Computed values

compound	case	functional	remark	result
MFM capacitor at V = 0 (film: Pca21 Hf0.5Zr0.5O2 (001), both electrodes: Ti (0001))	hcp titanium strained onto a cation-ordered film of 8 cation planes, sharp-interface monodomain model, polarization relative to the cubic CaF₂-type structure	LDA on r2SCAN+rVV10 geometries	the same calculation in HSE06 missed its lab check; the film became distorted at an interface	conduction-band offset from the electrode Fermi level (P away from the interface) 0.79 eV; n-type Schottky barrier with polarisation pointing towards the interface 0.34 eV; EF − EV at the interface that the polarisation points away from 3.17 eV; p-type Schottky barrier with polarisation pointing towards the interface 3.61 eV
bare Al(111) slab	surface Al atom (bonded to 6 Al, and to Pt of the adsorbate; 0.7 Å above the adsorbate-free surface's top heavy atom) beside the adsorbed product of the step Pt(MeCp)Me3 → Pt(MeCp)Me2* + Me*, 0.91 nm⁻² coverage	r2SCAN on r2SCAN+rVV10 geometries	the product may have lower forms	atoms-in-molecules (AIM) charge on Al in the ground state 0.85 e; Al Bader charge (core-hole state, incl. hole charge) -0.36 e
product-side complex on the gas-phase ligand-exchange pathway from Al(CH3)2Cl + SiF4 to Al(CH3)ClF + SiF3CH3	spin multiplicity 1	ωB97X-D3(BJ)	-	r(Al–C) of the scissile bond 3.68 angstrom; Mayer bond order for the aluminum–carbon bond that undergoes cleavage in the reaction 0.00; r(Si–F) of the scissile bond 3.04 angstrom; Mayer bond order for the silicon–fluorine bond that undergoes cleavage in the reaction 0.04; d(Al–F) for the bond formed by the reaction 1.68 angstrom; Mayer bond order of the new Al–F bond made by the reaction 0.99
uncovered InP(110)	band of the Mo-Cl stretch of Cl bonded to Mo (one mode per cell) at the reacting site after the step MoO2Cl2 → MoO2Cl* + Cl*, slab model with a cell area of 1.5 nm²	r2SCAN+rVV10	the product may have lower forms	mean internuclear distance r of the bonds taking part in the stretch 2.236 angstrom; Cartesian spring constant between the bonded atoms along the internuclear axis 17.5 eV/Å²